Calculated properties

Crystal, Case, Functional, Remark, BE(B 1s) relative to E_vac of the surface prior to adsorption (single-line experimental calibration) [eV]
clean GaAs(110), "B atom (bonded to 3 Cl, and to As of the surface) of intact adsorbed BCl3, adsorbed at an areal density of 0.74/nm²", r2SCAN ΔSCF on r2SCAN+rVV10 geometries, "its lab check passed, but had no case like this", 196.99
"AlN(10-10), with one F on each top Al and one H on each top N", "B atom (in BCl2; bonded to 2 Cl, and to F of the surface) of reacted BCl3 (split into BCl2F (with F from the slab, with no bond to the surface) and Cl (on Al)), coverage 1.08 per nm²", PBEsol ΔSCF on r2SCAN+rVV10 geometries, "its lab check passed, but had no case like this; other products may be lower", 200.13